Relaxed structures from a DFT study of interstitial O near the interface of amorphous HfO2 on amorphous SiO2

They can include metastable forms and reference structures, such as a clean host or a free molecule. Learned potentials proposed many of the starting structures, and made any amorphous part.

A periodic cell (Hf40O151Si35, charge -1, net moment 1 μB), relaxed in r2SCAN:
226
Lattice="11 0 0 0 11 0 0 0 24.3671" pbc="T T T"
O 7.206 3.403 0.08
Hf 8.045 7.32 0.127
Si 8.182 2.012 0.258
Hf 3.218 10.765 0.33
O 0.89 8.722 0.372
O 8.813 0.251 0.506
O 1.215 3.265 0.503
Hf 4.327 7.57 0.932
Hf 10.697 10.28 0.977
Hf 10.606 4.629 1.112
O 1.429 0.377 1.219
O 6.911 1.227 1.176
O 9.408 2.705 1.173
O 6.236 8.018 1.256
O 8.75 5.774 1.41
O 9.008 8.749 1.359
Hf 7.164 10.057 1.419
O 3.894 0.88 1.926
O 3.313 9.266 1.906
Hf 2.264 2.247 2.116
O 0.613 5.958 2.212
O 9.599 0.127 2.506
O 4.367 3.347 2.464
O 3.437 6.713 2.496
Hf 5.73 1.929 2.761
O 0.27 9.12 2.787
O 5.69 10.721 2.943
O 7.449 3.036 3.048
O 2.067 4.019 3.132
Hf 9.325 1.994 3.215
O 0.418 2.076 3.175
O 9.846 4.214 3.244
Hf 7.909 5.015 3.152
Hf 1.655 7.699 3.172
O 7.585 9.318 3.287
Hf 9.409 8.492 3.404
Hf 3.642 10.484 3.55
Hf 3.893 4.997 3.603
O 5.986 5.524 3.564
O 2.579 1.129 4.003
Hf 0.467 5.051 4.232
O 8.35 6.775 4.234
O 8.089 0.708 4.418
O 10.916 7.17 4.352
O 2.696 8.809 4.504
O 5.457 1.615 4.732
O 2.188 6.095 4.683
Hf 6.59 10.231 4.831
Hf 1.089 1.899 5.137
O 9.964 2.286 5.258
O 3.951 3.912 5.347
O 9.328 9.165 5.335
O 4.59 10.231 5.282
O 7.655 4.493 5.413
O 6.117 8.269 5.375
Hf 6.54 6.31 5.512
O 4.504 6.336 5.575
O 1.321 3.847 5.658
O 0.261 0.133 5.774
O 10.221 5.294 5.968
Hf 9.141 0.352 6.109
Hf 9.817 7.281 6.143
Hf 4.104 8.386 6.122
Hf 4.465 2.206 6.358
Hf 9.057 3.656 6.545
Hf 2.777 5.182 6.556
O 2.463 1.635 6.694
O 7.253 10.671 6.716
O 8.025 6.79 6.996
O 0.418 7.997 7.136
O 8.348 1.869 7.196
Hf 0.742 10.027 7.344
O 2.705 9.697 7.413
O 3.175 7.017 7.469
O 4.873 0.576 7.583
O 5.912 2.904 7.621
O 9.724 10.341 7.828
O 5.064 8.758 7.893
O 0.039 3.072 7.962
O 3.411 3.708 7.96
O 1.26 5.502 8.006
O 5.786 5.774 8.146
Hf 6.756 0.993 8.252
Hf 1.831 2.248 8.538
O 8.813 4.275 8.459
O 0.831 0.49 8.749
Hf 1.681 7.4 8.782
Hf 7.769 6.046 8.89
Hf 4.005 10.327 8.957
Hf 5.097 4.031 9.241
Hf 10.819 4.641 9.21
O 9.769 6.5 9.267
Hf 4.904 7.366 9.328
O 3.31 1.253 9.529
O 0.422 8.947 9.549
O 6.095 10.442 9.611
O 8.418 1.147 9.687
O 3.182 8.471 9.694
O 6.952 7.611 9.795
Hf 10.044 10.846 9.782
O 3.774 5.796 9.934
O 5.952 2.212 10.075
O 6.889 4.642 10.192
O 1.376 3.54 10.28
O 1.058 6.271 10.486
Hf 7.96 2.941 10.599
O 9.062 9.27 10.679
O 9.837 3.704 10.884
Hf 10.412 7.682 10.88
O 3.977 3.639 11.02
Hf 7.048 9.348 10.995
O 10.797 0.9 11.226
O 5.137 8.307 11.303
O 3.895 10.568 11.271
Hf 4.192 1.665 11.379
Hf 2.586 5.069 11.431
Hf 0.267 2.632 11.902
O 9.025 6.631 11.94
Si 4.189 9.287 12.202
O 7.344 10.893 12.172
O 2.361 1.869 12.331
O 7.816 2.459 12.463
O 0.367 7.956 12.569
O 5.402 1.551 12.915
Si 6.969 1.191 13.043
O 1.06 4.361 12.961
O 3.503 5.916 12.97
O 7.283 8.199 12.989
O 2.947 8.682 13.037
Si 8.433 7.068 13.35
O 5.229 9.729 13.407
Si 1.854 1.424 13.836
O 0.338 1.941 13.799
O 1.971 10.851 14.019
Si 0.082 7.645 14.115
Si 6.178 8.659 14.145
O 9.679 4.147 14.226
O 7.752 5.875 14.199
Si 4.34 6.029 14.332
O 9.48 7.84 14.328
Si 0.27 4.581 14.403
O 5.379 7.293 14.412
Si 2.341 9.351 14.396
O 7.374 0.929 14.585
O 5.088 4.596 14.555
O 0.428 6.165 14.622
O 2.823 2.149 14.888
O 1.016 8.641 14.97
Si 8.441 4.729 15.123
O 7.054 9.377 15.303
O 3.451 9.321 15.575
O 7.244 3.78 15.703
O 3.465 6.262 15.695
Si 7.665 10.857 15.727
O 0.751 3.919 15.795
Si 5.627 3.893 15.919
O 9.232 10.966 16.147
O 4.971 2.442 16.256
Si 3.419 1.992 16.377
O 9.195 5.35 16.407
O 0.336 1.463 16.812
O 3.121 0.513 16.93
O 6.887 0.256 17.077
Si 0.924 2.975 17.089
Si 4.199 6.182 17.144
Si 3.407 9.94 17.069
O 5.101 4.824 17.16
Si 10.029 0.67 17.379
O 2.526 2.936 17.353
O 5.263 7.376 17.409
O 4.798 9.868 17.813
Si 8.91 5.673 17.956
O 2.404 9.047 17.966
O 7.537 6.451 18.057
O 9.201 1.801 18.228
Si 6.246 10.344 18.222
O 3.084 6.413 18.29
O 0.182 3.5 18.437
O 10.105 6.588 18.503
Si 6.436 7.483 18.523
O 7.073 8.975 18.501
O 10.35 10.502 18.451
O 8.725 4.318 18.805
Si 2.602 7.807 19.004
Si 9.732 3.094 19.07
O 6.128 0.212 19.549
O 1.208 7.506 19.677
Si 10.659 7.214 19.874
O 5.928 7.076 20.006
Si 10.027 10.216 20.017
O 3.63 8.257 20.179
O 9.949 8.621 20.24
O 8.598 10.806 20.486
Si 7.159 0.494 20.74
O 9.775 2.845 20.678
O 7.313 2.083 20.84
O 0.242 10.929 20.833
O 10.437 6.155 21.081
Si 4.755 7.48 21.053
Si 8.489 2.806 21.687
O 4.072 6.178 21.713
O 7.93 4.265 22.08
O 5.399 8.498 22.145
O 6.432 10.958 22.068
Si 0.687 0.273 22.349
O 1.158 1.832 22.486
O 1.087 7.483 22.487
Si 10.701 6.573 22.633
O 2.695 4.081 22.779
O 5.307 4.108 22.76
O 1.98 10.245 22.774
Si 4.006 5.066 22.913
O 8.723 1.943 23.043
Si 6.083 9.698 22.985
O 9.474 7.441 23.172
Si 6.814 4.438 23.268
Si 1.719 8.646 23.385
O 10.613 10.762 23.377
Si 2.04 2.776 23.498
O 10.841 5.324 23.655
O 6.846 5.983 23.693
O 7.421 9.206 23.737
O 3.267 8.516 23.824
O 3.148 1.784 24.138
O 4.027 5.872 24.31
O 5.219 10.249 24.271

A periodic cell (Hf40O151Si35, charge -1, net moment 1 μB), relaxed in r2SCAN:
226
Lattice="11 0 0 0 11 0 0 0 24.3671" pbc="T T T"
O 7.101 3.705 0.073
Si 8.064 2.393 0.182
Hf 8.169 7.303 0.171
Hf 3.393 10.756 0.168
O 1.442 3.163 0.486
O 0.899 8.7 0.532
O 9.183 5.521 0.563
O 7.076 1.283 0.916
Hf 4.388 7.58 0.888
Hf 10.843 4.529 1.048
O 9.417 2.738 1.054
O 1.681 0.281 1.204
O 6.263 8.084 1.151
O 9.127 8.825 1.297
Hf 10.84 10.351 1.328
Hf 7.299 10.089 1.399
O 4.017 0.919 1.833
O 3.512 9.272 1.849
O 9.066 0.168 1.953
Hf 2.26 2.062 2.106
O 0.744 5.865 2.245
O 8.34 6.526 2.197
O 4.209 3.384 2.529
O 3.496 6.697 2.481
Hf 5.705 1.965 2.684
O 0.229 1.42 2.928
O 0.185 9.075 2.949
O 5.868 10.806 2.907
O 7.426 3.031 2.978
Hf 9.274 1.888 3.054
O 9.844 4.188 3.153
Hf 1.626 7.614 3.183
O 7.551 9.108 3.219
Hf 9.278 8.146 3.279
O 1.551 3.48 3.382
Hf 7.918 4.976 3.452
Hf 3.773 10.444 3.461
Hf 4.025 5.085 3.682
O 5.982 5.465 3.762
O 2.588 0.99 3.938
O 8.179 0.595 4.321
Hf 0.39 4.986 4.314
O 10.887 7.065 4.351
O 2.764 8.763 4.437
O 5.379 1.718 4.618
O 2.19 5.984 4.598
O 8.312 6.693 4.637
Hf 6.723 10.043 4.798
Hf 1.126 1.967 4.968
O 10.013 2.327 5.142
O 4.729 10.16 5.183
O 3.871 3.88 5.336
O 9.229 9.101 5.256
O 7.668 4.401 5.546
O 6.141 8.147 5.47
O 0.292 0.15 5.65
O 4.457 6.291 5.612
O 1.27 3.857 5.811
Hf 6.533 6.219 5.848
Hf 9.205 0.305 6.015
O 10.193 5.293 6.04
Hf 4.114 8.368 6.101
Hf 9.754 7.319 6.168
Hf 4.46 2.188 6.312
O 2.433 1.627 6.603
Hf 9.168 3.583 6.621
Hf 2.747 5.156 6.575
O 7.297 10.633 6.662
O 8.401 1.8 7.132
O 0.452 8.029 7.099
O 8.063 6.832 7.189
Hf 0.823 10.059 7.191
O 2.776 9.706 7.33
O 4.887 0.54 7.514
O 3.151 7.02 7.463
O 5.921 2.864 7.581
O 9.804 10.29 7.73
O 3.421 3.683 7.941
O 5.08 8.728 7.886
O 0 3.044 8.003
O 1.255 5.495 8.044
O 5.856 5.751 8.061
Hf 6.781 0.947 8.182
Hf 1.839 2.229 8.473
O 8.802 4.213 8.532
O 0.883 0.45 8.656
Hf 1.655 7.411 8.764
Hf 4.024 10.321 8.919
Hf 7.818 6.019 9.02
Hf 5.115 3.984 9.221
Hf 10.84 4.619 9.256
O 9.805 6.461 9.327
Hf 4.893 7.358 9.327
O 3.325 1.256 9.485
O 8.434 1.095 9.622
O 0.42 8.939 9.579
O 6.102 10.429 9.571
O 3.178 8.474 9.66
Hf 10.096 10.781 9.695
O 6.922 7.575 9.84
O 3.823 5.757 9.913
O 5.967 2.179 10.038
O 6.859 4.603 10.212
O 1.4 3.524 10.266
Hf 7.987 2.893 10.538
O 1.1 6.281 10.514
O 9.059 9.252 10.636
O 9.852 3.681 10.907
Hf 10.437 7.684 10.91
O 3.996 3.615 11.001
Hf 7.055 9.349 10.974
O 10.837 0.883 11.117
O 3.896 10.568 11.25
O 5.122 8.314 11.29
Hf 4.216 1.647 11.361
Hf 2.608 5.053 11.428
Hf 0.29 2.588 11.874
O 9.018 6.638 11.942
Si 4.185 9.294 12.195
O 7.344 10.879 12.156
O 2.385 1.853 12.319
O 7.856 2.428 12.41
O 0.362 7.986 12.595
O 5.434 1.555 12.898
O 1.057 4.339 12.944
Si 7.002 1.187 13.026
O 3.502 5.906 12.979
O 7.285 8.215 12.985
O 2.942 8.685 13.027
Si 8.424 7.075 13.353
O 5.223 9.743 13.398
Si 1.869 1.422 13.826
O 0.342 1.906 13.766
O 1.987 10.853 14.025
Si 0.079 7.645 14.136
Si 6.178 8.68 14.14
O 9.668 4.161 14.23
O 7.737 5.884 14.196
Si 4.34 6.046 14.343
O 9.476 7.83 14.342
Si 0.264 4.576 14.383
O 5.376 7.314 14.397
Si 2.339 9.347 14.392
O 7.452 0.926 14.559
O 5.095 4.622 14.576
O 0.443 6.159 14.604
O 2.823 2.179 14.868
O 1.017 8.643 14.984
Si 8.439 4.755 15.132
O 7.054 9.396 15.298
O 3.452 9.32 15.564
O 7.249 3.808 15.729
O 3.483 6.295 15.717
Si 7.678 10.868 15.734
O 0.736 3.906 15.775
Si 5.632 3.926 15.944
O 9.228 10.924 16.237
O 4.967 2.476 16.26
Si 3.416 2.026 16.361
O 9.195 5.41 16.399
O 0.326 1.465 16.824
O 3.12 0.54 16.891
O 6.851 0.311 17.04
Si 3.399 9.971 17.042
Si 0.912 2.981 17.082
O 5.106 4.855 17.187
Si 4.227 6.233 17.166
O 2.516 2.955 17.341
Si 10.034 0.679 17.437
O 5.332 7.395 17.399
O 4.795 9.88 17.767
Si 8.963 5.73 17.958
O 2.392 9.112 17.961
O 7.642 6.584 18.113
O 9.178 1.833 18.224
Si 6.212 10.416 18.202
O 3.12 6.508 18.314
O 0.173 3.516 18.427
O 10.219 6.567 18.498
Si 6.474 7.555 18.541
O 7.058 9.07 18.524
O 10.42 10.593 18.577
O 8.723 4.364 18.779
Si 2.629 7.903 19.026
Si 9.715 3.131 19.054
O 6.038 0.327 19.497
O 1.236 7.636 19.72
Si 10.703 7.238 19.881
O 5.944 7.129 20.01
Si 9.94 10.209 20.086
O 3.685 8.382 20.167
O 9.881 8.601 20.205
O 8.479 10.813 20.399
Si 7.084 0.566 20.687
O 9.739 2.89 20.665
O 7.272 2.154 20.8
O 10.557 6.155 21.072
Si 4.778 7.565 21.055
O 10.978 10.871 21.136
Si 8.433 2.899 21.641
O 4.014 6.279 21.664
O 6.407 0 22.02
O 7.925 4.379 22.027
O 5.465 8.535 22.169
O 1.059 1.843 22.538
O 1.149 7.525 22.543
Si 0.499 0.306 22.599
O 5.32 4.248 22.631
Si 10.821 6.533 22.641
O 2.739 4.048 22.677
Si 3.971 5.129 22.83
O 1.8 10.264 22.914
O 8.61 2.068 23.034
Si 6.214 9.731 22.974
Si 6.785 4.68 23.163
O 9.578 7.389 23.153
Si 2.15 2.714 23.394
Si 1.684 8.668 23.512
O 0.177 5.248 23.569
O 6.793 6.22 23.556
O 7.586 9.324 23.72
O 10.502 0.002 23.802
O 3.295 1.652 23.809
O 3.284 8.614 23.813
O 3.962 5.897 24.245
O 5.36 10.295 24.257

A periodic cell (Hf40O151Si35), relaxed in r2SCAN:
226
Lattice="11 0 0 0 11 0 0 0 24.3671" pbc="T T T"
O 7.045 3.803 0.07
Hf 8.064 7.401 0.109
Si 7.946 2.444 0.184
O 0.504 8.83 0.152
Hf 3.248 10.767 0.245
O 1.181 3.284 0.551
O 6.909 1.351 0.878
Hf 4.351 7.648 0.875
O 9.271 2.888 1.064
Hf 10.612 4.66 1.133
O 6.259 8.018 1.192
Hf 10.7 10.375 1.189
O 1.568 0.207 1.29
O 9.042 8.809 1.349
Hf 7.244 10.132 1.449
O 8.748 5.926 1.506
O 8.942 0.285 1.814
O 3.948 0.864 1.883
O 3.398 9.226 1.936
Hf 2.177 2.09 2.076
O 0.71 5.867 2.286
O 4.199 3.362 2.474
O 3.554 6.651 2.472
O 0.401 8.83 2.524
Hf 5.664 1.951 2.669
O 0.198 1.609 2.906
O 5.852 10.795 2.917
O 7.385 3.017 2.984
Hf 9.253 1.918 3.075
O 9.84 4.165 3.218
Hf 7.911 4.991 3.208
O 7.557 9.115 3.231
Hf 1.864 7.518 3.277
O 1.654 3.537 3.429
Hf 9.351 8.265 3.366
O 10.778 9.83 3.406
Hf 3.743 10.472 3.525
Hf 4.029 4.991 3.677
O 5.986 5.459 3.655
O 2.518 0.99 3.932
O 8.238 0.564 4.318
Hf 0.392 5.021 4.326
O 8.355 6.662 4.33
O 10.965 7.172 4.408
O 2.756 8.785 4.525
O 5.325 1.688 4.607
O 2.243 5.973 4.607
Hf 6.744 10.041 4.836
Hf 1.123 2.015 4.998
O 10.005 2.347 5.17
O 4.745 10.159 5.212
O 9.13 9.054 5.33
O 3.905 3.878 5.353
O 7.668 4.415 5.44
O 6.18 8.143 5.448
O 4.497 6.286 5.609
O 0.291 0.202 5.713
Hf 6.553 6.19 5.723
O 1.281 3.907 5.826
O 10.188 5.32 6.009
Hf 9.209 0.358 6.071
Hf 9.825 7.331 6.207
Hf 4.167 8.368 6.156
Hf 4.465 2.174 6.338
O 2.435 1.654 6.617
Hf 9.113 3.628 6.578
Hf 2.78 5.157 6.617
O 7.299 10.672 6.681
O 8.386 1.844 7.148
O 8.064 6.772 7.074
O 0.461 8.062 7.13
Hf 0.843 10.1 7.239
O 2.792 9.722 7.358
O 4.894 0.548 7.537
O 3.161 7.032 7.463
O 5.923 2.88 7.587
O 9.809 10.314 7.755
O 5.107 8.741 7.907
O 0.015 3.061 7.998
O 3.429 3.693 7.957
O 1.262 5.52 8.033
O 5.845 5.761 8.069
Hf 6.779 0.978 8.223
Hf 1.836 2.253 8.505
O 8.809 4.245 8.496
O 0.891 0.474 8.704
Hf 1.67 7.427 8.792
Hf 7.803 6.036 8.96
Hf 4.034 10.337 8.956
Hf 5.124 4.003 9.241
Hf 10.831 4.637 9.238
O 9.801 6.501 9.264
Hf 4.908 7.359 9.346
O 3.337 1.273 9.496
O 8.438 1.122 9.638
O 0.43 8.953 9.594
O 6.107 10.448 9.593
O 3.192 8.482 9.67
Hf 10.092 10.802 9.729
O 6.941 7.596 9.818
O 3.811 5.774 9.921
O 5.973 2.203 10.046
O 6.879 4.629 10.198
O 1.393 3.538 10.27
O 1.083 6.281 10.503
Hf 7.985 2.914 10.568
O 9.061 9.27 10.653
O 9.845 3.713 10.896
Hf 10.416 7.681 10.9
O 3.996 3.635 11.013
Hf 7.057 9.355 10.997
O 10.817 0.908 11.148
O 5.126 8.321 11.293
O 3.894 10.577 11.253
Hf 4.192 1.665 11.384
Hf 2.596 5.066 11.442
Hf 0.272 2.621 11.891
O 8.982 6.644 11.909
Si 4.178 9.298 12.196
O 7.344 10.892 12.17
O 2.365 1.877 12.327
O 7.848 2.442 12.433
O 0.351 7.93 12.587
O 5.423 1.565 12.901
Si 6.99 1.196 13.041
O 1.044 4.357 12.966
O 3.49 5.922 12.984
O 7.265 8.216 12.989
O 2.92 8.694 13.007
Si 8.398 7.061 13.332
O 5.21 9.743 13.401
Si 1.845 1.434 13.834
O 0.321 1.928 13.777
O 1.964 10.863 14.002
Si 0.058 7.627 14.135
O 9.652 4.167 14.244
O 7.706 5.863 14.161
Si 6.161 8.679 14.151
O 9.453 7.804 14.323
Si 0.249 4.577 14.412
Si 4.32 6.05 14.356
O 5.36 7.315 14.416
Si 2.306 9.355 14.37
O 7.412 0.937 14.58
O 5.063 4.619 14.583
O 0.433 6.158 14.646
O 2.798 2.183 14.88
O 0.979 8.659 14.958
Si 8.405 4.755 15.125
O 7.033 9.399 15.308
O 3.415 9.319 15.544
O 7.22 3.806 15.728
O 3.453 6.295 15.724
Si 7.651 10.872 15.745
O 0.703 3.9 15.808
Si 5.603 3.919 15.949
O 9.207 10.934 16.222
O 4.944 2.467 16.268
Si 3.392 2.021 16.372
O 9.133 5.438 16.395
O 3.087 0.533 16.892
O 0.303 1.455 16.852
Si 3.364 9.962 17.023
O 6.845 0.305 17.07
Si 0.891 2.971 17.111
O 5.07 4.845 17.193
Si 4.186 6.218 17.176
Si 9.992 0.681 17.436
O 2.495 2.946 17.361
O 5.281 7.384 17.428
O 4.77 9.863 17.729
O 2.355 9.102 17.941
Si 8.908 5.734 17.957
O 9.139 1.837 18.224
O 7.57 6.546 18.16
Si 6.173 10.395 18.201
O 3.074 6.493 18.323
O 0.154 3.497 18.464
O 10.147 6.607 18.485
O 7.023 9.053 18.534
Si 6.422 7.547 18.564
O 10.324 10.583 18.582
O 8.707 4.366 18.781
Si 2.575 7.896 19.009
Si 9.682 3.125 19.061
O 5.958 0.275 19.515
O 1.181 7.625 19.704
Si 10.643 7.254 19.869
O 5.891 7.158 20.05
Si 9.862 10.231 20.099
O 3.615 8.398 20.164
O 9.857 8.624 20.253
O 8.39 10.785 20.464
Si 6.987 0.541 20.71
O 9.659 2.871 20.675
O 7.177 2.13 20.8
O 10.451 6.165 21.061
Si 4.697 7.583 21.057
O 10.902 10.958 21.111
Si 8.338 2.888 21.625
O 3.919 6.302 21.662
O 7.819 4.374 21.976
O 6.276 0.014 22.055
O 5.347 8.527 22.229
Si 0.464 0.438 22.539
O 1.052 1.963 22.488
O 1.091 7.489 22.467
O 5.218 4.277 22.638
Si 10.691 6.601 22.611
O 2.618 4.152 22.795
Si 3.89 5.186 22.85
O 1.762 10.368 22.825
O 8.488 2.097 23.047
Si 6.088 9.746 23.006
Si 6.702 4.702 23.115
O 9.439 7.462 23.104
Si 1.551 8.744 23.355
Si 1.974 2.844 23.503
O 6.789 6.243 23.495
O 10.816 5.383 23.686
O 10.47 0.253 23.768
O 7.481 9.373 23.75
O 3.089 8.663 23.881
O 3.051 1.799 24.134
O 3.952 5.986 24.245
O 5.215 10.214 24.315

A periodic cell (Hf40O151Si35), relaxed in r2SCAN:
226
Lattice="11 0 0 0 11 0 0 0 24.3671" pbc="T T T"
Si 7.948 2.305 0.121
O 7.096 3.681 0.081
Hf 8.06 7.41 0.183
Hf 3.337 10.81 0.215
O 1.733 3.117 0.388
O 0.851 8.765 0.474
O 9.746 3.945 0.619
O 7.001 1.218 0.871
Hf 4.304 7.615 0.898
Hf 0.554 4.729 1.014
O 9.355 2.606 1.058
O 1.579 0.425 1.22
O 6.194 8.087 1.181
Hf 10.783 10.363 1.227
O 9.09 8.923 1.264
Hf 7.261 10.127 1.437
O 3.958 0.955 1.855
O 3.394 9.295 1.937
O 9.114 0.318 1.976
O 8.492 6.452 1.964
Hf 2.236 2.164 2.228
O 0.476 6.283 2.272
O 3.386 6.727 2.458
O 4.193 3.362 2.572
Hf 5.674 1.968 2.743
O 1.643 4.095 2.761
O 7.414 3.004 2.941
O 0.135 9.185 2.938
O 5.845 10.794 2.925
O 0.32 1.811 3.145
Hf 9.238 1.95 3.24
Hf 1.617 7.777 3.238
Hf 9.293 8.102 3.219
O 7.578 9.101 3.188
Hf 7.888 5.032 3.307
O 9.736 4.119 3.403
Hf 3.758 10.501 3.535
Hf 3.926 5.1 3.654
O 5.927 5.447 3.687
O 2.571 1.081 4.031
Hf 0.302 5.116 4.254
O 8.144 0.581 4.367
O 8.307 6.649 4.523
O 10.871 7.202 4.455
O 2.733 8.87 4.527
O 5.306 1.713 4.639
O 2.136 6.066 4.618
Hf 6.75 9.967 4.83
Hf 1.01 1.808 5.16
O 4.756 10.148 5.212
O 9.929 2.178 5.293
O 3.803 3.882 5.306
O 9.069 9.085 5.283
O 6.113 8.093 5.446
O 1.226 3.801 5.503
O 7.601 4.377 5.507
O 4.412 6.271 5.583
O 0.229 0.017 5.78
Hf 6.482 6.146 5.792
O 10.169 5.304 6.046
Hf 9.125 0.268 6.126
Hf 4.099 8.362 6.124
Hf 9.704 7.338 6.188
Hf 4.386 2.206 6.348
Hf 2.687 5.165 6.532
Hf 9.094 3.597 6.599
O 2.383 1.62 6.694
O 7.222 10.62 6.701
O 7.991 6.774 7.133
O 8.311 1.812 7.187
O 0.389 7.986 7.151
O 2.713 9.7 7.385
Hf 0.745 9.991 7.392
O 4.827 0.55 7.531
O 3.126 6.995 7.45
O 5.852 2.882 7.585
O 9.698 10.262 7.834
O 0.004 3.066 7.927
O 3.363 3.689 7.921
O 5.046 8.726 7.893
O 1.224 5.464 8.003
O 5.796 5.745 8.058
Hf 6.707 0.966 8.218
O 8.768 4.208 8.516
Hf 1.792 2.225 8.564
O 0.774 0.488 8.766
Hf 1.647 7.359 8.784
Hf 3.993 10.308 8.947
Hf 7.77 6.017 8.989
Hf 5.053 3.995 9.22
Hf 10.79 4.613 9.23
O 9.761 6.462 9.296
Hf 4.869 7.343 9.333
O 3.293 1.24 9.509
O 0.414 8.924 9.56
O 6.064 10.426 9.59
O 8.38 1.124 9.667
O 3.156 8.449 9.671
O 6.902 7.584 9.818
Hf 9.989 10.831 9.79
O 3.76 5.759 9.911
O 5.918 2.19 10.04
O 6.807 4.622 10.201
O 1.335 3.506 10.274
O 1.045 6.236 10.49
Hf 7.929 2.923 10.568
O 9.028 9.241 10.674
O 9.807 3.688 10.894
Hf 10.399 7.671 10.896
O 3.94 3.611 10.999
Hf 7.014 9.336 11
O 10.746 0.876 11.237
O 5.096 8.297 11.292
O 3.864 10.556 11.256
Hf 4.169 1.642 11.384
Hf 2.564 5.045 11.449
Hf 0.226 2.605 11.918
O 8.983 6.625 11.926
O 7.327 10.89 12.148
Si 4.158 9.279 12.198
O 2.331 1.859 12.321
O 7.806 2.449 12.434
O 0.355 7.919 12.574
O 5.398 1.543 12.903
Si 6.969 1.185 13.034
O 1.032 4.347 12.96
O 3.477 5.899 12.978
O 7.262 8.205 12.986
O 2.914 8.676 13.026
Si 8.403 7.063 13.344
O 5.209 9.731 13.386
Si 1.839 1.425 13.839
O 0.317 1.926 13.808
O 1.968 10.855 14.018
Si 0.065 7.627 14.126
Si 6.154 8.667 14.144
O 9.653 4.162 14.239
O 7.721 5.878 14.2
Si 4.316 6.034 14.344
O 9.462 7.822 14.319
Si 0.248 4.573 14.411
O 5.35 7.303 14.394
Si 2.314 9.348 14.388
O 7.417 0.918 14.563
O 5.075 4.611 14.571
O 0.429 6.154 14.638
O 2.811 2.177 14.868
O 0.984 8.648 14.963
Si 8.42 4.751 15.141
O 7.027 9.387 15.301
O 3.432 9.31 15.555
O 7.231 3.8 15.729
O 3.457 6.281 15.715
Si 7.655 10.858 15.734
O 0.715 3.891 15.796
Si 5.614 3.916 15.941
O 9.21 10.911 16.215
O 4.958 2.464 16.256
Si 3.408 2.015 16.36
O 9.17 5.397 16.418
O 0.318 1.432 16.837
O 3.118 0.528 16.884
O 6.839 0.303 17.049
Si 3.388 9.959 17.034
Si 0.902 2.952 17.092
O 5.083 4.841 17.184
Si 4.208 6.219 17.16
O 2.505 2.934 17.347
Si 10.017 0.642 17.426
O 5.316 7.382 17.38
O 4.781 9.856 17.766
O 2.367 9.106 17.944
Si 8.921 5.686 17.981
O 7.588 6.518 18.144
O 9.166 1.79 18.228
Si 6.202 10.388 18.195
O 3.113 6.503 18.316
O 0.16 3.484 18.437
Si 6.452 7.542 18.524
O 7.065 9.044 18.487
O 10.154 6.53 18.557
O 10.364 10.532 18.558
O 8.698 4.31 18.791
Si 2.597 7.897 19.006
Si 9.705 3.087 19.05
O 6.025 0.262 19.517
O 1.2 7.603 19.678
Si 10.677 7.221 19.909
O 5.912 7.168 20.007
Si 9.921 10.19 20.085
O 3.628 8.397 20.166
O 9.861 8.584 20.261
O 8.467 10.79 20.452
Si 7.061 0.541 20.701
O 9.736 2.838 20.666
O 7.247 2.135 20.781
Si 4.737 7.595 21.037
O 10.557 6.162 21.139
O -0.001 10.885 21.079
Si 8.421 2.862 21.616
O 3.995 6.303 21.659
O 7.956 4.347 22.032
O 6.377 0.021 22.057
O 5.417 8.545 22.178
O 0.996 7.817 22.392
Si 0.504 0.36 22.532
O 1.102 1.875 22.477
O 2.84 4.003 22.567
O 5.358 4.281 22.604
Si 10.932 6.589 22.662
Si 3.996 5.142 22.801
O 1.812 10.359 22.917
O 8.551 2.009 23.013
Si 6.138 9.748 22.99
Si 6.817 4.655 23.153
Si 2.313 2.64 23.266
O 9.611 7.047 23.434
Si 1.65 8.78 23.463
O 3.437 1.531 23.584
O 0.7 5.53 23.607
O 6.855 6.171 23.608
O 10.475 0.047 23.713
O 7.526 9.32 23.723
O 3.225 8.637 23.828
O 3.954 5.905 24.233
O 5.295 10.256 24.3
